Calculated properties

Formula, Space group, Case, Functional, Result
Rh4CuAl3, R-3m, +0.5% uniaxial strain along [1-100], PET-MAD-S 1.6 (machine-learned potential), "E_strain 0.292 meV per atom; σ (uniaxial, tension positive) 1.363 GPa"
MgRh2Ta, Fm-3m, -, r²SCAN, density of states within about 0.2 eV of the Fermi energy 0.719 states/eV per atom; average v_F 3.309 10⁵ m/s; elastic constant C11 188.7 GPa; elastic constant C12 210.5 GPa; elastic constant C44 90.65 GPa
Sn2Cd3STe4, C2/m, -, r²SCAN, density ρ 6.540 g/cm³; mean nearest-neighbor separation 2.889 Å; lattice constant a 14.31 Å; b-axis length 4.366 Å; c 10.61 Å; angle β between the conventional lattice vectors a and c 121.1 deg
K2SeSnTe, P2_1/m, +2.25% axial strain along [010] at fixed cross-section, r2SCANh, theoretical bandgap 1.4 eV